| compound | case | functional | remark | binding energy of occupied level 11 (counted from the highest, with levels of like energy grouped) [eV] | binding energy of occupied level 12 (counted from the highest, with levels of like energy grouped) [eV] |
|---|---|---|---|---|---|
| gaseous GeF2(NH2)2 | name: diaminodifluorogermane | G0W0@ωB97X-D3(BJ)//ωB97X-D3(BJ) | not checked against measurements | 27.6 | 36.3 |